{"compound": "Fe3CuAl4", "space_group": "P4/mmm", "method": "r2SCAN", "atomic volume [A^3/atom]": 12.8}
{"compound": "Ca2BiCl", "space_group": "I41/amd", "method": "r2SCAN", "net magnetization [μ_B/atom]": 0.00}
{"compound": "CsNa2CuAg2Sb2", "space_group": "C2/m", "method": "r2SCAN+rVV10, harmonic", "softest optical mode frequency at the Γ point (r2SCAN, negative for an unstable mode) [1/cm]": 46, "max. phonon frequency at q = 0 (r2SCAN, without NAC) [1/cm]": 241, "lowest wavenumber of the cell-doubling phonons calculated with r2SCAN (negative if imaginary) [1/cm]": 22, "wavenumber of the largest imaginary mode at the r²SCAN level (written as negative, 0 if absent) [1/cm]": 0, "r²SCAN maximum phonon frequency ω_max [1/cm]": 245, "mean vibrational frequency from the r²SCAN functional [1/cm]": 104}
{"compound": "Nb7Ru6B8", "space_group": "Pm", "method": "r2SCAN", "remark": "the magnetic order is undecided", "maximum local magnetic moment [μ_B]": 0.25, "volume magnetization μ_0M [T]": 0.02, "magnitude of the spin polarisation P at the Fermi energy [%]": 0.00, "E(lowest non-FM order) − E(FM) [meV per magnetic atom]": 0.0}
{"compound": "ZrMnFe(0 1 1)", "space_group": "Imma", "method": "r2SCAN", "surface energy per unit area [J m⁻²]": 2.06}
{"compound": "K3PtO4", "space_group": "P2/c", "method": "r2SCAN", "theoretical E_g (direct) [eV]": 0.35}
{"compound": "Ti2Fe4AlSiH", "space_group": "Pmmm", "system": "(100) surface, no spin", "method": "r2SCAN", "surface energy per unit area [J m⁻²]": 2.75}
{"compound": "Ba2InSbSe5", "space_group": "Cmc21", "method": "r2SCAN+rVV10", "ρ_calc [g cm⁻³]": 5.57, "ΔE vs. competing phases [meV/atom]": -10, "atomisation energy per atom [eV/atom]": 3.99, "experiment": "Ba2InSbSe5 (orthorhombic): density = 5.65 g/cm³ (153 K, calculated from X-ray cell)"}